DFT results

r²SCAN+rVV10 run on Sc single atom on a free-standing 1H-MoTe2 monolayer with a single O-for-Te substitution in the top Te layer, at the transition state for passing through (remark: the highest hop lies on one face, not in the crossing) finished: vertical displacement from the sheet midplane, upward positive = -2.75 Å, electrons lost by Sc according to Bader charge analysis = 1.43 e, Hirshfeld spin population of Sc, N↑ − N↓ = 0.01 μB, total magnetic moment = 1 μB, nearest-neighbour Sc–Te distance = 2.57 Å, nearest-neighbour Sc–Mo distance = 2.86 Å
HSE06 on r²SCAN+rVV10 geometries run on monolayer AlSe (GaSe type) on monolayer SnS2, parallel-stacked, AbC AbbA, sites lettered from the bottom, anions in capitals, strained to a common lattice (remark: not checked against measurements) finished: VBM relative to the vacuum level above (at 0.33 of the way from Γ to K) = -6.346 eV, layer 1 character of the valence-band maximum (bottom layer = 1) = 6 %, layer 2 character of the valence-band maximum (bottom layer = 1) = 94 %, CB edge position (M point) vs. top vacuum level = -4.964 eV, projected weight of the lowest-energy conduction band state on layer 1 from the bottom = 98 %, projected weight of the lowest-energy conduction band state on layer 2 from the bottom = 2 %
harmonic transition-state theory on r²SCAN+rVV10//rev-vdW-DF2 run on the reaction WOF4* + Si* → WOF3* + SiF* on Si-terminated tetragonal WSi2(112) precovered with 14.5 Si per nm², 1.24 nm² cell (remark: the same calculation in rev-vdW-DF2 missed its lab check on clean surfaces' barriers; an adsorbed state may be short-lived; the surface itself rearranges; the layer rearranges into a higher form than its reference, and a lower one may exist; the search may have missed a lower arrangement of the layer; may be too fast, as any rise to the separated fragments isn't counted) finished: log10 of the forward rate constant in s⁻¹ at 200 °C, per site at unit coverages = 1.2, log10 of the forward rate constant in s⁻¹ at 300 °C, per site at unit coverages = 3.3, log10 of the forward rate constant in s⁻¹ at 400 °C, per site at unit coverages = 4.7
DFT (PBEsol) run on Si on Mo's site in a stack of monoclinic HfO2(010) between Mo(110) electrodes, in the electrode's outer plane at interface 1, at a site bonded to 10 Mo + 1 O, 9.4×10¹³ per cm² (remark: one site in one model) finished: Bader charge of the Si atom = -0.42 e
RPBE run on diffusive transport of phosphorus in the bulk of iridium (remark: the same calculation in r2SCAN missed its lab check) finished: diffusion activation energy Q, including any defect formation = 2.06 eV
r²SCAN on r²SCAN+rVV10 geometries run on adsorbate-free Al (111) facet, adsorbed product of the step TiCl4 → TiCl3* + Cl*, coverage 0.91 per nm² (remark: the product may have lower forms) finished: post-adsorption work function φ = 4.82 eV
rev-vdW-DF2//r²SCAN+rVV10 run on Br-Ge(100) surface (2×1, 1 Br on each dimer atom), etch step (*Ge)2GeBr2 → the surface without it + GeBr2(g) (GeBr2 leaving; once the site has reacted with 1 Br2), 1.28 nm² cell (remark: r2SCAN+rVV10 missed its lab check on desorption; includes the strain of a crowded layer; one ligand starts as a bridge to another atom; other bonds change too) finished: desorption energy E_des of the volatile product = 0.34 eV
PBEsol ΔSCF on r²SCAN+rVV10 geometries run on Al2O3 (amorphous, 7.2 surface F per nm²), surface Al atom (bonded to F and 4 O, and to F of the adsorbate; 1.9 Å below the adsorbate-free surface's top heavy atom) beside intact adsorbed hexafluorobutadiene, coverage 0.90 per nm² (remark: its lab check passed, but had no case like this; one small patch, and a learned potential made the glass; the surface is metastable, as it has a lower form; its calibration, in a metal, may not carry over) finished: Al 2p3/2 core ionization energy (relative to the vacuum level of the surface with no adsorbate, calibrated using one experimental peak) = 81.72 eV
rev-vdW-DF2 run on amorphous SiO2 surface carrying 4.1 × 10¹⁴ OH/cm², band of the antisymmetric C-H stretch of CH3 bonded to N (the 3rd highest in wavenumber of 3 such; one mode per cell) at the reacting site before the step O-H* + (O)2Hf(NEtMe)2* → (O)3Hf(NEtMe)* + HNEtMe (earlier: Hf(NEtMe)4 binds at O-H and loses NEtMe as HNEtMe, then the grafted group loses NEtMe as HNEtMe to another O-H), 1.5 nm² cell (remark: not checked against measurements; one small patch, and a learned potential made the glass) finished: infrared intensity I⊥ (per cell, field perpendicular to the surface plane) = 2.4 km/mol
hybrid DFT (HSE06) run on HfZrO4 (Pc, no. 7), La–W complex (La(Zr)–W(Hf)), polar orthorhombic phase, Hf and Zr in alternate (001) planes, charge -3, spin 1, about C1 symmetry finished: N↑ − N↓ summed over all Hf atoms = 0.06 electrons, N↑ − N↓ summed over all La atoms = 0.01 electrons, N↑ − N↓ summed over all O atoms = 0.43 electrons, N↑ − N↓ summed over all W atoms = 1.54 electrons, N↑ − N↓ summed over all Zr atoms = -0.04 electrons
LAK with a full core hole on r²SCAN geometries run on amorphous In-Ga-Zn-O (In:Ga:Zn = 1:3:6), O atom (neighbours Ga at 1.87 Å (which has 4 O), Zn at 1.99 Å (4 O), Zn at 2.02 Å (4 O), Zn at 2.26 Å (3 O); 3.45 Å from the defect) at an O vacancy (charge 0; the missing O was bonded to 4 Zn; nearest metals Zn at 1.6 Å, Zn at 1.8 Å, Zn at 1.8 Å, Zn at 2.9 Å and Zn at 3.1 Å), 1 eV broadening, energy scale calibrated to ZnO's measured peak (remark: not checked against measurements; a learned potential made the glass) finished: absorption cross-section at the only O K-edge peak = 1.18 Mb
DFT (PBEsol) run on Ta at the Σ27 (115) symmetric tilt grain boundary (tilt axis [1-10]) in fcc Cu, one solute atom per 1.00 nm² (remark: only its sign in r2SCAN was checked against measurements) finished: free-surface minus interface segregation energy per solute atom (Rice-Wang, negative = embrittling), with the most stable site on either fracture surface = 0.32 eV
transition-state theory on r²SCAN+rVV10 run on amorphous silicon oxycarbide with 9% C and no H (modelled as Si42C10O64), reaction Si-C + HBr → Si-Br + H-C of one molecule with one Si-C bond, at one 1.97 Å bond picked for a low product, with the attacked Si bonded to 3 O and 1 C, and the leaving C to 4 Si at angles of 100°, 110° and 111° to the bond (remark: not checked against measurements; the glass is a bond-switching model; other bonds change too; the highest of 2 saddles; a higher saddle may lie on the way; no tunnelling or back reaction) finished: log10 of the attempt frequency in s⁻¹ at 900 °C, including the zero-point energy factor = 11.2
TASK run on interstitial oxygen near the interface of SiO2 with Si0.5Ge0.5(001) pseudomorphically strained to Si, 0.3 Å into the amorphous SiO2 from interface 1, bonded to 2 Si at charge 0, bonded to 2 Si at charge -2 (remark: one site in one model; its rebonding leaves an atom further out short of a bond; the same calculation in HSE06 missed its lab check) finished: U_eff = E(q+1) + E(q−1) − 2E(q) at q = -1 = -2.76 eV
PBE0-D3(BJ)//ωB97X-D3(BJ) run on gas-phase reaction MoI4 + HCOOH → Mo(HCOO)I3 + HI (remark: the same calculation in ωB97M-V missed its lab check on activation energies; the saddle lies below the separated products) finished: enthalpy barrier at 298 K with respect to the free reactants on the triplet potential energy surface = 34.5 kJ/mol
DFT (r2SCAN) run on amorphous In-Ga-Zn-O (In:Ga:Zn = 5:1:6), In atom (bonded to 6 O; 3.92 Å from the defect) at an O vacancy holding two H (charge 0; as two H on metals; the missing O was bonded to 4 Zn; nearest metals Zn at 1.9 Å, Zn at 1.9 Å, Zn at 1.9 Å, Zn at 2.2 Å and Ga at 3.5 Å) (remark: not checked against measurements; a learned potential made the glass; with the core hole its sign may differ) finished: initial-state contribution to the In 1s binding energy shift from the average over In atoms in the defect-free film = 0.21 eV, In 1s BE shift (initial state only, same atom, defective minus pristine) = -0.23 eV
r²SCAN ΔSCF on r²SCAN+rVV10 geometries run on Ru(0001) surface with a 1/4 ML p(2×2) oxygen adlayer in hcp hollow sites, surface Ru atom (bonded to O and 9 Ru, and to Cl of the adsorbate; 1.1 Å below the adsorbate-free surface's top heavy atom; one of 4 alike) beside reacted SiMeCl3 (split into CH3ClSi (on O and Ru) and 2 × Cl (on Ru)), coverage 0.99 per nm² (remark: its lab check passed, but had no case like this; other products may be lower) finished: Ru 3d5/2 core-level binding energy (CLBE, Fermi-level reference, aligned to one measured peak) = 280.10 eV, Ru 3d5/2 binding energy shift relative to the substrate peak = 0.11 eV, initial-state component of the Ru 3d5/2 binding energy shift with respect to the substrate line = 0.19 eV, relaxation contribution to the Ru 3d5/2 chemical shift with respect to the substrate peak = -0.08 eV
harmonic transition-state theory on RPBE//rev-vdW-DF2 run on reaction Co(acac)2* → Co(acac)* + acac* on Si-terminated CoSi2(111) precovered with 2.7 acac per nm², 1.49 nm² cell, acac: acetylacetonate (remark: an adsorbed state may be short-lived; the barrier may be far too high, as the path may not begin at the reactant's lowest pose; the layer rearranges into a higher form than its reference, and a lower one may exist; the search may have missed a lower arrangement of the layer; may be too fast, as any rise to the separated fragments isn't counted; the reactant is unbound in this method, so this means little) finished: log10 of the forward rate constant in s⁻¹ at 200 °C = -31.8, log10 of the forward rate constant in s⁻¹ at 300 °C = -24.4, log10 of the forward rate constant in s⁻¹ at 400 °C = -19.3
DFT (PBEsol) run on 2H-WSe2 (P63/mmc), N on Se's site next to O on Se's site, 2H polytype, at the measured lattice, charge -1, C3v symmetry, local vibrational mode: the highest of 5, shared by the defect's N and O finished: harmonic vibrational wavenumber = 699 1/cm
HISS run on wurtzite ZnO, In–vacancy complex (In(Zn)–V(Zn)), net spin 2 μB at charge +1 and 1 μB at charge 0 (remark: from an extrapolated curve; such barriers missed their lab check, and real ones can be far lower) finished: classical electron capture barrier at charge +1 from the configuration coordinate diagram = 0.40 eV, classical hole capture barrier at charge 0 from the configuration coordinate diagram = 0.00 eV
r²SCAN on r²SCAN+rVV10 geometries run on hydroxylated rutile SnO2(110), with 4.7 terminal OH and 4.7 bridging OH per nm², surface O atom (bonded to H and Sn, and to In of the adsorbate; 0.1 Å above the adsorbate-free surface's top heavy atom; one of 2 alike) beside the adsorbed product of the step O-H* + O-InMe2* → (O)2InMe* + CH4 (earlier: InMe3 binds at O-H and loses Me as CH4), coverage 0.78 per nm² (remark: the product may have lower forms) finished: net Bader charge of the oxygen atom in the ground state = -1.28 e, QTAIM charge of O in the presence of the core hole, including the hole's charge = -0.80 e, highest minus lowest initial-state O 1s core-level shift (CLS) among like atoms = 0.21 eV
LAK with a full core hole on r²SCAN geometries run on a-In-Zn-O (cation ratio In:Zn = 1:5), O atom (of a hydroxyl; neighbours Zn at 1.97 Å (which has 4 O), Zn at 2.01 Å (4 O), Zn at 2.06 Å (4 O); H at 1.006 Å; 1.01 Å from the defect) at interstitial H (charge +1; as a hydroxyl; nearest metals Zn at 2.2 Å, Zn at 2.3 Å, Zn at 2.4 Å, Zn at 2.5 Å and Zn at 2.6 Å), 1 eV broadening, energy scale calibrated to ZnO's measured peak (remark: not checked against measurements; a learned potential made the glass) finished: absorption cross-section at the only O K-edge peak = 1.38 Mb
DFT (r2SCAN) run on polar orthorhombic Hf0.5Zr0.5O2 (space group Pca2_1) with 3.12% of the cations replaced by Sc and 1.56% of the anions replaced by F, stress-free, one quasi-random Zr16Hf15ScO63F cell (remark: not checked against measurements) finished: unit-cell parameter a = 5.265 Å, unit-cell dimension along the b axis = 5.050 Å, lattice parameter c = 5.081 Å
r²SCAN on HSE06 geometries run on 4H-SiC, B replacing C complexed with vanadium replacing Si, 4H polytype, charge -1, spin 1/2, on the quasi-cubic site of C and the quasi-cubic site of Si, about Cs symmetry, nucleus: Si with 4 C at 1.86 to 1.89 Å, 3.11 Å from the atom with the most spin, mean of 2 alike (remark: a mean over unlike nuclei or directions; sensitive to the k-mesh) finished: N↑ − N↓ in the atom's Voronoi cell = 0.011 electrons